Simulation summary

Task: estimate the r²SCAN result for Al2CuIr (Cmme) (remark: without LO-TO splitting).
Answer: highest phonon wavenumber at q = 0 (without LO–TO splitting) 514 1/cm

Q: What does r²SCAN give for CoB (Pnma)?
A: The linear strain along a (%) per 1% increase in volume is 0.44, the percent change in lattice parameter b per 1% change in volume is 0.29 and the percent change in lattice parameter c per 1% change in volume is 0.27.

Q: What does r2SCAN+rVV10 and r2SCAN give for ScSb3S6 (P21/m)?
A: The frequency of the strongest IR mode is 180 1/cm, the intensity of the strongest infrared line is 1641 km/mol, the total infrared absorption intensity is 6548 km/mol and the highest polar longitudinal optical phonon frequency is 369 1/cm.

Task: estimate the PBEsol+U result for RhLa4O7 (C2/m).
Answer: highest polar longitudinal optical phonon frequency 654 1/cm

Q: What does r2SCAN+U give for CoBa2O4 (Pnma)?
A: The maximum phonon wavenumber is 727 1/cm.

Task: estimate the r²SCAN result for AuGeSiP3 (Cm) (at 600 K) (remark: metallic, and in good metals electrons carry most of the heat; the lattice part leaves out scattering by electrons, so may be too high).
Answer: phonon thermal conductivity (κph) 3.3 W m-1 K-1, kL (no isotope scattering) 3.3 W m-1 K-1, κ_lat (grain size 100 nm) 2.0 W m-1 K-1, phonon thermal diffusivity Dph 1.6 mm²/s, ρc_v 2.01 MJ/(m³ K) and anharmonic phonon linewidth as a percentage of phonon frequency (weighted by heat capacity) 3.1

Q: What does r2SCAN+SOC give for hole carriers in Mg3N2 (Ia-3)?
A: The Seebeck coefficient α for a doping density of 1e+18/cm³ at room temperature is 790 μV K⁻¹, the Seebeck coefficient α for a doping density of 1e+19/cm³ at room temperature is 592 μV K⁻¹, the Seebeck coefficient α for a doping density of 1e+20/cm³ at room temperature is 393 μV K⁻¹ and the Seebeck coefficient α for a doping density of 1e+21/cm³ at room temperature is 192 μV K⁻¹.

Task: estimate the HSE06+SOC result for ScCuSrSeS2 (Cmcm).
Answer: thermopower S (undoped, a direction, 900 K) -148 μV K⁻¹, intrinsic Seebeck coefficient along the b axis at 900 K -686 μV K⁻¹ and Seebeck coefficient Sc of the undoped material at 900 K 451 μV K⁻¹

Task: estimate the r²SCAN result for VCuF6 (P-1).
Answer: specific heat at constant volume at 298 K 0.713 J/g·K

Q: What does r²SCAN give for CuUO4 (P21/c)?
A: The specific heat at constant volume at 298 K is 0.329 J/g·K.

Q: What does r2SCAN+rVV10 give for AlGaMgTe2Se2 (P1) (at T = 300 K)?
A: The cubic force at classical thermal amplitudes (% of harmonic) is 19, the percent 4-phonon contribution to τ⁻¹ of heat-carrying phonons is 8 and the coherences' conductivity κC as a percentage of total lattice thermal conductivity is 1.

Task: estimate the HSE06+SOC result for Pd4TiZrHfAs4 (Pm).
Answer: undoped Seebeck coefficient along the third-best conducting direction at room temperature -14 μV K⁻¹, undoped Seebeck coefficient along the third-best conducting direction at 600 K -15 μV K⁻¹ and undoped Seebeck coefficient along the third-best conducting direction at 900 K -17 μV K⁻¹